Calculated properties

Compound  System  Method  Remark  Φ_coated − Φ_uncoated [eV]
unmodified aluminum (111)  ordered monolayer of the phosphonic acid C7H9O3P (R-PO(OH)2 → RPO3H* + ½ H2, R = benzyl), 3.63 × 10¹⁴ molecules/cm², 1 per cell  BEEF-vdW on rev-vdW-DF2 geometries  this kind of calculation missed its lab check; such changes were mostly too negative; a thicker slab binds a little more weakly  -1.42